First-principles data

Q: What does HSE06+D3(BJ) give for monoclinic Pt₃S₂Se₃Te (Cm)?
A: The mean atomic volume is 19.1 Å^3/atom.

Task: estimate the PET-OMat-S (machine-learned potential) result for triclinic C₃GePb₂SiSn (P1).
Answer: mean atomic volume 18.6 Å^3/atom